Simulation summary

Within linear response in r2SCAN, InSb₂O₆ [P3̄1m, No. 162] is found to have a r2SCAN electron-phonon coupling strength of 1.77.
Within r2SCAN, Sc2(CN2)3 [R-3c] (remark: without LO-TO splitting) is found to have an ω_max(Γ) of 2275 1/cm.